crystal	space group	system	theory	result
Gd₂B₃C₂	Cmmm	+0.75% uniaxial strain along [001]	PBEsol	distance from C to its farthest first-shell neighbor 1.532 Å; avg. transverse strain εT -0.172 %
C₄H₁₀F₄GeS₂	P2₁/c	at 4.5 GPa	r²SCAN+D3(BJ)	distance from C to its farthest first-shell neighbor 1.088 Å; volumetric strain -14.15 %
SnGe₄C	Cm	-0.5% uniaxial strain along [001]	r2SCAN	distance from C to its farthest first-shell neighbor 2.210 Å; avg. transverse strain εT 0.150 %
CF₂OS	P2₁/c	-0.75% biaxial strain in the (010) plane	HSE06+D3	distance from C to its farthest first-shell neighbor 1.188 Å
C₂₀H₂₀S₂	P1̄	at 2 GPa	HSE06+D3	distance from C to its farthest first-shell neighbor 1.496 Å; volumetric strain -12.18 %
C₆H₂B₂Cl₂O₄	P1̄	at 4 GPa	HSE06+D3	distance from C to its farthest first-shell neighbor 1.388 Å; volumetric strain -19.25 %
C₆H₄BCl₃N₂Se	C2/m	at 6 GPa	r²SCAN+D3(BJ)	distance from C to its farthest first-shell neighbor 1.433 Å; volumetric strain -20.05 %
Ti₂Ta₂Nb₂C₃	C2/m	+0.75% uniaxial strain along [100]	r2SCAN	distance from C to its farthest first-shell neighbor 2.206 Å; avg. transverse strain εT -0.295 %